Computed values

Formula & Space group & Theory & Result \\
\hline
tetragonal SrRu2AsP & I4mm, no. 107 & r2SCAN & interband part of Im ε(ω) at a photon energy of 3 eV 12; interband part of Im ε(ω) at a photon energy of 5 eV 7.7 \\
hexagonal ZrPdAs & P-62m, no. 189 & r2SCAN & interband part of Im ε(ω) at a photon energy of 3 eV 15; interband part of Im ε(ω) at a photon energy of 5 eV 8.7 \\
orthorhombic LuCu3Al2 & Cmmm, no. 65 & r2SCAN & interband part of Im ε(ω) at a photon energy of 0.5 eV 72; interband part of Im ε(ω) at a photon energy of 0.75 eV 37; interband part of Im ε(ω) at a photon energy of 1 eV 17; interband part of Im ε(ω) at a photon energy of 1.25 eV 14; interband part of Im ε(ω) at a photon energy of 1.5 eV 14; interband part of Im ε(ω) at a photon energy of 2 eV 13 \\
hexagonal ZrZnAl & P-6m2, no. 187 & r2SCAN & interband part of Im ε(ω) at a photon energy of 0.5 eV 19; interband part of Im ε(ω) at a photon energy of 0.75 eV 20; interband part of Im ε(ω) at a photon energy of 1 eV 23; interband part of Im ε(ω) at a photon energy of 1.25 eV 23; interband part of Im ε(ω) at a photon energy of 1.5 eV 20; interband part of Im ε(ω) at a photon energy of 2 eV 18 \\
tetragonal MgZr2Ag & P4mm, no. 99 & r2SCAN & interband part of Im ε(ω) at a photon energy of 3 eV 13; interband part of Im ε(ω) at a photon energy of 5 eV 5.5 \\
cubic BaLaAl4 & F-43m, no. 216 & r2SCAN & interband part of Im ε(ω) at a photon energy of 3 eV 14; interband part of Im ε(ω) at a photon energy of 5 eV 5.7 \\
tetragonal ScZr3Sb2 & I4mm, no. 107 & r2SCAN & interband part of Im ε(ω) at a photon energy of 0.5 eV 40; interband part of Im ε(ω) at a photon energy of 0.75 eV 33; interband part of Im ε(ω) at a photon energy of 1 eV 31; interband part of Im ε(ω) at a photon energy of 1.25 eV 27; interband part of Im ε(ω) at a photon energy of 1.5 eV 23; interband part of Im ε(ω) at a photon energy of 2 eV 16 \\
tetragonal Sr2Rh5InB2 & P4/mbm, no. 127 & r2SCAN & interband part of Im ε(ω) at a photon energy of 0.5 eV 78; interband part of Im ε(ω) at a photon energy of 0.75 eV 28; interband part of Im ε(ω) at a photon energy of 1 eV 18; interband part of Im ε(ω) at a photon energy of 1.25 eV 15; interband part of Im ε(ω) at a photon energy of 1.5 eV 16; interband part of Im ε(ω) at a photon energy of 2 eV 14 \\
orthorhombic YSc2RhPd2Sn3 & Amm2, no. 38 & r2SCAN & interband part of Im ε(ω) at a photon energy of 0.5 eV 3.1; interband part of Im ε(ω) at a photon energy of 0.75 eV 3.9; interband part of Im ε(ω) at a photon energy of 1 eV 12; interband part of Im ε(ω) at a photon energy of 1.25 eV 27; interband part of Im ε(ω) at a photon energy of 1.5 eV 22; interband part of Im ε(ω) at a photon energy of 2 eV 24 \\
hexagonal Zr6FeAu2 & P-62m, no. 189 & r2SCAN & interband part of Im ε(ω) at a photon energy of 3 eV 15; interband part of Im ε(ω) at a photon energy of 5 eV 8.2 \\
monoclinic Sr2PdSb2 & C2/m, no. 12 & r2SCAN+rVV10 & interband part of Im ε(ω) at a photon energy of 0.5 eV 1.7; interband part of Im ε(ω) at a photon energy of 0.75 eV 7.7; interband part of Im ε(ω) at a photon energy of 1 eV 9.3; interband part of Im ε(ω) at a photon energy of 1.25 eV 10; interband part of Im ε(ω) at a photon energy of 1.5 eV 12; interband part of Im ε(ω) at a photon energy of 2 eV 12 \\
tetragonal YScPdZn & P4mm, no. 99 & r2SCAN & interband part of Im ε(ω) at a photon energy of 0.5 eV 61; interband part of Im ε(ω) at a photon energy of 0.75 eV 38; interband part of Im ε(ω) at a photon energy of 1 eV 33; interband part of Im ε(ω) at a photon energy of 1.25 eV 22; interband part of Im ε(ω) at a photon energy of 1.5 eV 16; interband part of Im ε(ω) at a photon energy of 2 eV 9.4 \\
tetragonal Heusler Rh2CoSb & - & r2SCAN & interband part of Im ε(ω) at a photon energy of 0.5 eV 15; interband part of Im ε(ω) at a photon energy of 0.75 eV 14; interband part of Im ε(ω) at a photon energy of 1 eV 16; interband part of Im ε(ω) at a photon energy of 1.25 eV 17; interband part of Im ε(ω) at a photon energy of 1.5 eV 21; interband part of Im ε(ω) at a photon energy of 2 eV 24 \\
monoclinic Zr4BTe4 & C2/m, no. 12 & r2SCAN & interband part of Im ε(ω) at a photon energy of 0.5 eV 8.4; interband part of Im ε(ω) at a photon energy of 0.75 eV 6.1; interband part of Im ε(ω) at a photon energy of 1 eV 6.0; interband part of Im ε(ω) at a photon energy of 1.25 eV 6.1; interband part of Im ε(ω) at a photon energy of 1.5 eV 8.8; interband part of Im ε(ω) at a photon energy of 2 eV 14 \\
Y2Pd2B2CN & P4mm & r2SCAN & interband part of Im ε(ω) at a photon energy of 3 eV 9.9; interband part of Im ε(ω) at a photon energy of 5 eV 5.3 \\
Ni4Sb3Se5 & R3 & r2SCAN & interband part of Im ε(ω) at a photon energy of 0.5 eV 94; interband part of Im ε(ω) at a photon energy of 0.75 eV 42; interband part of Im ε(ω) at a photon energy of 1 eV 21; interband part of Im ε(ω) at a photon energy of 1.25 eV 19; interband part of Im ε(ω) at a photon energy of 1.5 eV 24; interband part of Im ε(ω) at a photon energy of 2 eV 23 \\
orthorhombic SrAg2O3 & Pmmn, no. 59 & r2SCAN & interband part of Im ε(ω) at a photon energy of 3 eV 3.7; interband part of Im ε(ω) at a photon energy of 5 eV 2.4 \\
orthorhombic SrAg2AuIn & Imm2, no. 44 & r2SCAN & interband part of Im ε(ω) at a photon energy of 0.5 eV 74; interband part of Im ε(ω) at a photon energy of 0.75 eV 52; interband part of Im ε(ω) at a photon energy of 1 eV 37; interband part of Im ε(ω) at a photon energy of 1.25 eV 24; interband part of Im ε(ω) at a photon energy of 1.5 eV 24; interband part of Im ε(ω) at a photon energy of 2 eV 9.6 \\
YRh2Al10 & Cmcm & r2SCAN & interband part of Im ε(ω) at a photon energy of 3 eV 19; interband part of Im ε(ω) at a photon energy of 5 eV 9.1 \\
rhombohedral ZrAg2Zn9 & R-3m, no. 166 & r2SCAN & interband part of Im ε(ω) at a photon energy of 0.5 eV 70; interband part of Im ε(ω) at a photon energy of 0.75 eV 37; interband part of Im ε(ω) at a photon energy of 1 eV 33; interband part of Im ε(ω) at a photon energy of 1.25 eV 36; interband part of Im ε(ω) at a photon energy of 1.5 eV 34; interband part of Im ε(ω) at a photon energy of 2 eV 27 \\
cubic NaLiBaSn & F-43m, no. 216 & r2SCAN & interband part of Im ε(ω) at a photon energy of 0.5 eV 1.0; interband part of Im ε(ω) at a photon energy of 0.75 eV 16; interband part of Im ε(ω) at a photon energy of 1 eV 20; interband part of Im ε(ω) at a photon energy of 1.25 eV 16; interband part of Im ε(ω) at a photon energy of 1.5 eV 13; interband part of Im ε(ω) at a photon energy of 2 eV 12 \\
orthorhombic LuPdGa2 & Cmcm, no. 63 & r2SCAN & interband part of Im ε(ω) at a photon energy of 3 eV 11; interband part of Im ε(ω) at a photon energy of 5 eV 9.7 \\
SrMg2Ag3 & Cmcm & r2SCAN & interband part of Im ε(ω) at a photon energy of 3 eV 3.6; interband part of Im ε(ω) at a photon energy of 5 eV 3.1 \\
orthorhombic CaLaCu10 & Pmmm, no. 47 & r2SCAN & interband part of Im ε(ω) at a photon energy of 3 eV 9.4; interband part of Im ε(ω) at a photon energy of 5 eV 5.9 \\
Ti5TaRu6 & Immm & r2SCAN & interband part of Im ε(ω) at a photon energy of 0.5 eV 23; interband part of Im ε(ω) at a photon energy of 0.75 eV 29; interband part of Im ε(ω) at a photon energy of 1 eV 21; interband part of Im ε(ω) at a photon energy of 1.25 eV 17; interband part of Im ε(ω) at a photon energy of 1.5 eV 19; interband part of Im ε(ω) at a photon energy of 2 eV 34 \\
tetragonal La2NiIn & P4/mmm, no. 123 & r2SCAN & interband part of Im ε(ω) at a photon energy of 3 eV 11; interband part of Im ε(ω) at a photon energy of 5 eV 6.7 \\
orthorhombic La3Y2Ag3 & Immm, no. 71 & r2SCAN & interband part of Im ε(ω) at a photon energy of 0.5 eV 65; interband part of Im ε(ω) at a photon energy of 0.75 eV 49; interband part of Im ε(ω) at a photon energy of 1 eV 35; interband part of Im ε(ω) at a photon energy of 1.25 eV 22; interband part of Im ε(ω) at a photon energy of 1.5 eV 19; interband part of Im ε(ω) at a photon energy of 2 eV 15 \\
trigonal BaAgAu2Zn2 & P-3m1, no. 164 & r2SCAN & interband part of Im ε(ω) at a photon energy of 0.5 eV 41; interband part of Im ε(ω) at a photon energy of 0.75 eV 44; interband part of Im ε(ω) at a photon energy of 1 eV 31; interband part of Im ε(ω) at a photon energy of 1.25 eV 30; interband part of Im ε(ω) at a photon energy of 1.5 eV 22; interband part of Im ε(ω) at a photon energy of 2 eV 13 \\
orthorhombic SrRhBi & Pnma, no. 62 & r2SCAN+rVV10 & interband part of Im ε(ω) at a photon energy of 0.5 eV 70; interband part of Im ε(ω) at a photon energy of 0.75 eV 41; interband part of Im ε(ω) at a photon energy of 1 eV 25; interband part of Im ε(ω) at a photon energy of 1.25 eV 15; interband part of Im ε(ω) at a photon energy of 1.5 eV 9.2; interband part of Im ε(ω) at a photon energy of 2 eV 7.7 \\
tetragonal LaCu4Au8 & I4/mmm, no. 139 & r2SCAN & interband part of Im ε(ω) at a photon energy of 3 eV 11; interband part of Im ε(ω) at a photon energy of 5 eV 5.2 \\
orthorhombic La2YRu & Cmcm, no. 63 & r2SCAN & interband part of Im ε(ω) at a photon energy of 0.5 eV 72; interband part of Im ε(ω) at a photon energy of 0.75 eV 60; interband part of Im ε(ω) at a photon energy of 1 eV 42; interband part of Im ε(ω) at a photon energy of 1.25 eV 33; interband part of Im ε(ω) at a photon energy of 1.5 eV 25; interband part of Im ε(ω) at a photon energy of 2 eV 20 \\
monoclinic Hf3Cu2Ga4 & C2/m, no. 12 & r2SCAN & interband part of Im ε(ω) at a photon energy of 3 eV 14; interband part of Im ε(ω) at a photon energy of 5 eV 13 \\